Relaxed structures from a DFT study of Cd on Si's site at the perfect 60° dislocation in Si (Fd-3m)

They can include metastable forms and reference structures, such as a clean host or a free molecule. Learned potentials proposed many of the starting structures, and made any amorphous part.

The defect in the dipole's cell (CdSi575, charge -1, net moment 1 μB), relaxed in r2SCAN:
576
Lattice="18.2425 -18.9558 -1.0481 21.6862 18.9558 0.6063 0 0 15.3992" pbc="T T T"
Si 23.816 -0.4 -0.192
Si 25.944 0.474 -0.196
Si 17.621 -2.763 -0.062
Si 19.827 -16.2 0.011
Si 22.111 -15.403 0.023
Si 22.256 -5.928 0.047
Si 15.473 -3.599 0.006
Si 22.077 -3.561 -0.029
Si 24.277 -2.743 -0.012
Si 15.483 -15.433 0.066
Si 15.636 -13.082 0.135
Si 22.275 -13.034 0.071
Si 17.841 -12.252 0.089
Si 24.548 -12.271 0.112
Si 17.888 -9.893 0.107
Si 24.594 -9.876 0.108
Si 20.098 -9.088 0.082
Si 13.499 -6.835 0.144
Si 20.046 -6.725 0.05
Si 26.842 -6.649 0.117
Si 15.64 -5.952 0.086
Si 29.097 -3.312 0.108
Si 11.298 -3.182 0.14
Si 13.539 -9.153 0.174
Si 26.851 -9.077 0.166
Si 29.1 -5.77 0.169
Si 11.339 -9.883 0.342
Si 31.56 -2.635 0.33
Si 10.893 -0.934 0.329
Si 32.236 -0.322 0.441
Si 9.128 -6.144 0.481
Si 38.809 -0.423 0.517
Si 34.512 0.399 0.515
Si 6.913 -6.785 0.603
Si 9.144 -3.859 0.586
Si 34.949 2.734 0.728
Si 4.995 -2.747 0.755
Si 30.794 3.842 0.892
Si 33.023 6.768 0.879
Si 5.438 -0.412 0.969
Si 7.712 0.308 1.038
Si 1.155 0.413 0.977
Si 30.808 6.127 1
Si 29.051 0.909 1.134
Si 8.402 2.617 1.134
Si 28.596 9.865 1.139
Si 28.639 3.157 1.33
Si 10.842 3.286 1.343
Si 10.842 5.738 1.299
Si 26.437 6.816 1.334
Si 13.095 9.035 1.328
Si 26.397 9.134 1.306
Si 24.303 13.068 1.349
Si 17.674 5.913 1.433
Si 24.29 5.946 1.395
Si 13.099 6.618 1.37
Si 19.885 6.711 1.43
Si 19.834 9.075 1.401
Si 15.344 9.86 1.379
Si 22.045 9.883 1.375
Si 22.096 12.241 1.395
Si 15.39 12.258 1.37
Si 17.669 13.02 1.417
Si 24.463 15.419 1.419
Si 15.62 2.723 1.494
Si 22.304 2.75 1.538
Si 17.826 3.548 1.512
Si 24.45 3.596 1.476
Si 17.872 15.388 1.481
Si 20.145 16.188 1.487
Si 13.972 -0.459 1.673
Si 20.533 -0.412 1.723
Si 27.181 -0.29 1.735
Si 16.11 0.387 1.66
Si 22.711 0.407 1.727
Si 18.758 -15.399 1.946
Si 18.743 -3.571 1.882
Si 25.538 -3.498 1.929
Si 14.37 -2.81 1.924
Si 20.923 -2.761 1.872
Si 16.522 -16.237 1.97
Si 18.929 -13.039 2.003
Si 21.168 -12.238 1.997
Si 21.22 -9.87 2.006
Si 16.793 -9.1 2.037
Si 23.458 -9.08 2.022
Si 16.735 -6.747 2.012
Si 23.419 -6.699 1.984
Si 18.919 -5.931 1.967
Si 25.655 -5.884 2.02
Si 12.361 -3.911 2.044
Si 27.783 -2.608 1.978
Si 14.574 -12.265 2.068
Si 14.609 -9.928 2.096
Si 27.975 -9.92 2.112
Si 30.227 -6.615 2.134
Si 12.434 -6.193 2.122
Si 32.519 -5.878 2.244
Si 10.235 -9.165 2.305
Si 32.638 -3.49 2.28
Si 34.994 -2.761 2.348
Si 31.171 0.708 2.263
Si 10.229 -6.865 2.366
Si 35.503 -0.429 2.438
Si 8.128 -2.953 2.546
Si 37.774 0.381 2.456
Si 5.866 -5.964 2.551
Si 5.943 -3.639 2.647
Si 33.953 3.612 2.671
Si 10.847 -0.901 2.774
Si 31.748 2.934 2.759
Si 34.054 5.942 2.775
Si 2.198 -0.398 2.901
Si 4.484 0.405 2.938
Si 8.57 -0.672 2.958
Si 4.957 2.743 2.995
Si 29.715 6.827 2.975
Si 29.696 9.129 3.036
Si 7.302 3.465 3.061
Si 7.421 5.856 3.094
Si 27.55 6.045 3.239
Si 9.71 6.599 3.199
Si 11.965 9.902 3.222
Si 25.309 9.935 3.225
Si 12.15 2.622 3.323
Si 14.288 5.867 3.313
Si 16.52 6.692 3.347
Si 23.183 6.74 3.314
Si 16.481 9.073 3.313
Si 23.133 9.091 3.292
Si 18.721 9.859 3.328
Si 18.774 12.228 3.339
Si 25.346 12.26 3.259
Si 21.016 13.03 3.334
Si 25.556 2.8 3.409
Si 14.398 3.487 3.388
Si 21.168 3.559 3.442
Si 27.647 3.719 3.364
Si 21.003 5.918 3.36
Si 21.207 15.389 3.399
Si 23.447 16.22 3.377
Si 12.689 0.303 3.502
Si 18.986 2.749 3.458
Si 17.216 -0.426 3.625
Si 19.376 0.402 3.616
Si 23.925 -0.389 3.673
Si 26.094 0.488 3.671
Si 15.477 -3.605 3.85
Si 22.105 -3.554 3.81
Si 17.62 -2.77 3.792
Si 24.323 -2.739 3.83
Si 19.824 -16.197 3.86
Si 15.465 -15.433 3.902
Si 22.106 -15.394 3.871
Si 22.273 -13.028 3.92
Si 17.839 -12.253 3.936
Si 20.1 -9.086 3.93
Si 20.049 -6.721 3.896
Si 15.637 -5.96 3.942
Si 22.262 -5.922 3.896
Si 11.221 -3.002 3.855
Si 15.629 -13.079 3.973
Si 24.547 -12.265 3.959
Si 17.888 -9.892 3.955
Si 24.594 -9.872 3.957
Si 26.85 -9.073 4.017
Si 13.51 -6.876 4.049
Si 26.838 -6.646 3.972
Si 29.091 -5.76 4.037
Si 29.078 -3.31 3.975
Si 13.541 -9.186 4.054
Si 11.335 -9.908 4.197
Si 31.508 -2.641 4.194
Si 32.057 -0.303 4.209
Si 9.137 -6.099 4.319
Si 34.404 0.407 4.327
Si 6.923 -6.758 4.444
Si 9.137 -3.8 4.411
Si 38.809 -0.429 4.368
Si 5.027 -2.749 4.621
Si 34.922 2.733 4.562
Si 33.012 6.74 4.737
Si 1.137 0.418 4.818
Si 30.8 3.781 4.77
Si 5.544 -0.423 4.859
Si 30.799 6.08 4.862
Si 7.886 0.289 4.975
Si 8.437 2.625 4.994
Si 28.599 9.89 4.984
Si 26.425 6.856 5.129
Si 26.394 9.166 5.126
Si 10.859 3.298 5.2
Si 10.848 5.749 5.152
Si 24.29 5.956 5.23
Si 13.099 6.638 5.213
Si 13.086 9.066 5.171
Si 15.343 9.865 5.229
Si 22.048 9.88 5.228
Si 22.1 12.239 5.248
Si 15.387 12.259 5.23
Si 24.311 13.062 5.21
Si 15.612 2.717 5.342
Si 28.714 2.98 5.322
Si 24.436 3.606 5.31
Si 17.672 5.908 5.285
Si 19.885 6.706 5.283
Si 19.836 9.071 5.253
Si 17.664 13.018 5.266
Si 17.834 15.385 5.317
Si 24.488 15.416 5.282
Si 20.121 16.185 5.325
Si 22.295 2.755 5.377
Si 17.824 3.541 5.364
Si 13.841 -0.506 5.496
Si 20.541 -0.413 5.547
Si 16.008 0.371 5.496
Si 22.703 0.411 5.537
Si 18.747 -3.575 5.724
Si 20.923 -2.762 5.705
Si 27.24 -0.314 5.672
Si 16.506 -16.233 5.812
Si 18.75 -15.403 5.794
Si 21.165 -12.241 5.848
Si 23.416 -6.703 5.837
Si 18.927 -5.933 5.817
Si 12.289 -3.742 5.809
Si 25.533 -3.504 5.794
Si 14.374 -2.814 5.764
Si 18.925 -13.042 5.852
Si 14.591 -12.278 5.923
Si 21.217 -9.873 5.857
Si 16.798 -9.098 5.887
Si 23.456 -9.084 5.875
Si 16.744 -6.744 5.862
Si 12.386 -6.067 5.938
Si 25.651 -5.888 5.879
Si 27.784 -2.636 5.857
Si 14.627 -9.953 5.955
Si 27.975 -9.913 5.965
Si 30.221 -6.601 6.005
Si 10.239 -9.147 6.145
Si 32.514 -5.865 6.1
Si 32.63 -3.472 6.143
Si 10.221 -6.845 6.205
Si 34.987 -2.756 6.196
Si 31.368 0.652 6.229
Si 35.46 -0.418 6.253
Si 37.751 0.385 6.287
Si 5.884 -5.96 6.407
Si 8.19 -2.953 6.42
Si 29.088 0.882 6.41
Si 5.988 -3.63 6.513
Si 33.998 3.62 6.536
Si 31.81 2.935 6.635
Si 34.071 5.946 6.631
Si 2.178 -0.394 6.726
Si 4.446 0.417 6.745
Si 4.956 2.748 6.835
Si 29.707 6.848 6.814
Si 8.773 -0.729 6.915
Si 7.302 3.481 6.9
Si 7.421 5.867 6.939
Si 29.7 9.148 6.876
Si 9.71 6.608 7.047
Si 27.571 3.891 7.131
Si 27.502 6.173 7.057
Si 23.141 9.086 7.145
Si 11.963 9.913 7.078
Si 25.327 9.909 7.085
Si 25.364 12.246 7.115
Si 12.152 2.591 7.18
Si 25.539 2.825 7.232
Si 14.394 3.478 7.234
Si 14.284 5.862 7.155
Si 21.013 5.916 7.212
Si 16.515 6.688 7.196
Si 23.196 6.734 7.166
Si 16.478 9.07 7.162
Si 18.717 9.857 7.175
Si 18.769 12.225 7.187
Si 21.01 13.027 7.18
Si 21.198 15.386 7.231
Si 23.431 16.224 7.209
Si 18.993 2.748 7.308
Si 21.177 3.556 7.295
Si 17.218 -0.422 7.442
Si 12.752 0.277 7.425
Si 19.392 0.4 7.447
Si 23.807 -0.397 7.502
Si 25.927 0.493 7.467
Si 22.074 -3.56 7.647
Si 17.622 -2.764 7.635
Si 19.827 -16.2 7.707
Si 22.111 -15.402 7.72
Si 20.047 -6.725 7.749
Si 22.257 -5.926 7.749
Si 15.474 -3.6 7.705
Si 24.27 -2.741 7.665
Si 15.48 -15.434 7.766
Si 15.635 -13.083 7.834
Si 22.275 -13.034 7.77
Si 17.84 -12.252 7.788
Si 24.549 -12.27 7.812
Si 17.888 -9.893 7.805
Si 24.595 -9.874 7.81
Si 20.098 -9.088 7.781
Si 13.499 -6.835 7.844
Si 26.841 -6.644 7.83
Si 15.64 -5.952 7.786
Si 11.299 -3.182 7.842
Si 13.539 -9.153 7.874
Si 26.851 -9.072 7.872
Si 29.091 -5.749 7.919
Si 29.062 -3.286 7.87
Si 11.34 -9.883 8.041
Si 10.894 -0.934 8.03
Si 31.536 -2.635 8.085
Si 9.128 -6.144 8.181
Si 38.808 -0.423 8.207
Si 32.225 -0.324 8.154
Si 34.503 0.397 8.223
Si 6.913 -6.785 8.303
Si 9.145 -3.859 8.287
Si 34.946 2.732 8.43
Si 4.995 -2.748 8.454
Si 30.794 3.842 8.595
Si 33.023 6.768 8.579
Si 5.439 -0.412 8.667
Si 7.713 0.308 8.736
Si 1.155 0.413 8.669
Si 30.809 6.127 8.7
Si 8.402 2.617 8.832
Si 28.596 9.865 8.84
Si 29.036 0.905 8.859
Si 28.64 3.156 9.033
Si 10.843 3.287 9.04
Si 10.842 5.74 8.996
Si 26.437 6.817 9.035
Si 13.091 9.044 9.011
Si 26.397 9.135 9.007
Si 24.304 13.067 9.047
Si 17.675 5.912 9.131
Si 24.291 5.942 9.093
Si 13.098 6.623 9.054
Si 19.886 6.71 9.129
Si 19.835 9.074 9.1
Si 15.341 9.865 9.076
Si 22.046 9.88 9.074
Si 22.097 12.239 9.094
Si 15.384 12.264 9.085
Si 17.665 13.022 9.113
Si 24.463 15.418 9.116
Si 15.622 2.722 9.193
Si 22.304 2.751 9.236
Si 17.828 3.547 9.212
Si 24.451 3.592 9.169
Si 17.863 15.389 9.152
Si 20.141 16.188 9.166
Si 13.975 -0.46 9.373
Si 20.531 -0.412 9.42
Si 27.117 -0.247 9.394
Si 16.113 0.386 9.36
Si 22.706 0.409 9.424
Si 18.762 -15.4 9.643
Si 18.748 -3.57 9.577
Si 25.493 -3.489 9.605
Si 14.374 -2.81 9.625
Si 20.928 -2.761 9.562
Si 27.645 -2.516 9.647
Si 16.528 -16.237 9.666
Si 18.93 -13.039 9.701
Si 21.168 -12.239 9.696
Si 21.219 -9.871 9.705
Si 16.794 -9.1 9.736
Si 23.456 -9.082 9.724
Si 16.737 -6.746 9.711
Si 23.425 -6.699 9.686
Si 18.92 -5.93 9.666
Si 25.659 -5.88 9.734
Si 12.364 -3.91 9.745
Si 14.575 -12.264 9.767
Si 14.61 -9.927 9.795
Si 27.976 -9.926 9.815
Si 12.435 -6.192 9.822
Si 30.224 -6.648 9.863
Si 10.236 -9.165 10.005
Si 32.512 -5.867 9.959
Si 32.697 -3.474 10.005
Si 35.028 -2.765 10.031
Si 31.169 0.697 9.986
Si 10.229 -6.865 10.066
Si 35.522 -0.428 10.136
Si 37.785 0.381 10.15
Si 8.127 -2.953 10.246
Si 5.865 -5.964 10.251
Si 5.941 -3.638 10.347
Si 33.954 3.612 10.374
Si 10.848 -0.901 10.475
Si 31.748 2.929 10.459
Si 34.054 5.942 10.474
Si 2.195 -0.398 10.597
Si 4.482 0.404 10.635
Si 8.57 -0.671 10.657
Si 4.955 2.74 10.693
Si 29.715 6.826 10.675
Si 29.697 9.129 10.736
Si 7.301 3.462 10.758
Si 7.42 5.852 10.793
Si 27.549 6.045 10.94
Si 9.709 6.596 10.896
Si 11.973 9.886 10.911
Si 25.308 9.935 10.925
Si 12.15 2.622 11.021
Si 14.287 5.872 11.005
Si 16.52 6.692 11.044
Si 23.186 6.734 11.016
Si 16.48 9.072 11.01
Si 23.134 9.087 10.993
Si 18.719 9.861 11.025
Si 18.774 12.23 11.036
Si 25.345 12.261 10.958
Si 21.015 13.03 11.029
Si 25.549 2.807 11.113
Si 14.397 3.491 11.082
Si 21.17 3.56 11.142
Si 27.644 3.719 11.065
Si 21.003 5.919 11.061
Si 21.199 15.39 11.087
Si 23.441 16.219 11.07
Si 12.69 0.304 11.201
Si 18.989 2.748 11.158
Si 17.219 -0.425 11.327
Si 19.38 0.401 11.318
Si 23.911 -0.386 11.373
Si 26.073 0.5 11.365
Si 22.093 -3.553 11.51
Si 17.629 -2.769 11.492
Si 24.301 -2.737 11.522
Si 19.822 -16.201 11.559
Si 15.486 -15.417 11.601
Si 22.102 -15.402 11.57
Si 22.266 -13.04 11.619
Si 17.846 -12.247 11.635
Si 20.102 -9.084 11.629
Si 20.05 -6.72 11.596
Si 15.639 -5.959 11.641
Si 22.262 -5.921 11.595
Si 15.484 -3.604 11.55
Cd 29.205 -3.258 11.607
Si 11.221 -3.001 11.555
Si 15.639 -13.068 11.672
Si 24.535 -12.283 11.658
Si 17.891 -9.888 11.654
Si 24.581 -9.898 11.656
Si 26.827 -9.102 11.718
Si 13.512 -6.875 11.749
Si 26.849 -6.696 11.673
Si 13.542 -9.186 11.753
Si 29.083 -5.857 11.768
Si 11.337 -9.908 11.897
Si 31.673 -2.574 11.933
Si 32.162 -0.275 11.914
Si 9.136 -6.099 12.018
Si 34.459 0.449 12.029
Si 6.923 -6.758 12.144
Si 9.136 -3.8 12.111
Si 38.813 -0.43 12.066
Si 5.019 -2.749 12.32
Si 34.953 2.758 12.263
Si 33.013 6.74 12.437
Si 1.138 0.416 12.517
Si 30.801 3.781 12.468
Si 5.539 -0.424 12.558
Si 30.799 6.08 12.561
Si 7.882 0.288 12.674
Si 8.435 2.624 12.693
Si 28.599 9.89 12.683
Si 26.424 6.857 12.829
Si 26.393 9.167 12.827
Si 10.857 3.296 12.899
Si 10.848 5.746 12.85
Si 24.291 5.952 12.937
Si 13.1 6.632 12.911
Si 13.089 9.054 12.868
Si 15.343 9.861 12.927
Si 22.046 9.881 12.926
Si 22.098 12.241 12.947
Si 15.394 12.254 12.927
Si 24.309 13.064 12.909
Si 15.61 2.722 13.041
Si 28.716 2.975 13.019
Si 24.439 3.6 13.022
Si 17.671 5.909 12.983
Si 19.884 6.708 12.983
Si 19.834 9.074 12.952
Si 17.669 13.018 12.965
Si 17.852 15.384 13.014
Si 24.478 15.418 12.981
Si 20.13 16.184 13.023
Si 22.295 2.757 13.08
Si 17.824 3.541 13.063
Si 13.842 -0.505 13.196
Si 16.008 0.374 13.195
Si 22.704 0.414 13.243
Si 20.543 -0.413 13.254
Si 18.752 -3.573 13.431
Si 20.93 -2.761 13.415
Si 27.22 -0.294 13.376
Si 16.513 -16.232 13.513
Si 18.754 -15.403 13.496
Si 21.165 -12.244 13.548
Si 23.415 -6.708 13.535
Si 18.928 -5.931 13.517
Si 12.291 -3.742 13.508
Si 25.487 -3.518 13.498
Si 14.376 -2.813 13.462
Si 18.925 -13.043 13.553
Si 14.594 -12.276 13.623
Si 21.215 -9.875 13.557
Si 16.8 -9.097 13.587
Si 23.452 -9.09 13.571
Si 16.745 -6.743 13.562
Si 12.386 -6.067 13.638
Si 25.651 -5.903 13.564
Si 27.655 -2.591 13.639
Si 14.629 -9.951 13.655
Si 27.977 -9.925 13.661
Si 30.236 -6.669 13.682
Si 10.239 -9.147 13.845
Si 32.519 -5.867 13.79
Si 32.726 -3.47 13.833
Si 10.221 -6.845 13.905
Si 35.041 -2.76 13.917
Si 31.39 0.655 13.912
Si 35.486 -0.415 13.953
Si 37.766 0.385 13.991
Si 5.882 -5.959 14.107
Si 8.187 -2.952 14.119
Si 29.102 0.866 14.085
Si 5.984 -3.629 14.211
Si 34.002 3.624 14.234
Si 31.814 2.936 14.333
Si 34.073 5.949 14.331
Si 2.175 -0.394 14.429
Si 4.443 0.415 14.447
Si 4.954 2.746 14.536
Si 29.707 6.847 14.514
Si 8.77 -0.728 14.615
Si 7.3 3.476 14.601
Si 7.418 5.861 14.638
Si 29.7 9.147 14.575
Si 9.708 6.6 14.748
Si 27.571 3.887 14.828
Si 27.502 6.17 14.755
Si 23.139 9.089 14.844
Si 11.978 9.875 14.794
Si 25.325 9.911 14.785
Si 25.362 12.248 14.814
Si 12.151 2.591 14.88
Si 14.392 3.481 14.936
Si 14.282 5.864 14.859
Si 21.011 5.918 14.912
Si 16.515 6.687 14.896
Si 23.195 6.736 14.868
Si 16.478 9.067 14.86
Si 18.716 9.858 14.876
Si 18.772 12.227 14.887
Si 21.01 13.029 14.881
Si 21.192 15.388 14.939
Si 23.426 16.224 14.914
Si 18.992 2.748 15.009
Si 25.543 2.817 14.954
Si 21.176 3.558 14.997
Si 17.217 -0.421 15.144
Si 12.751 0.277 15.124
Si 19.391 0.401 15.15
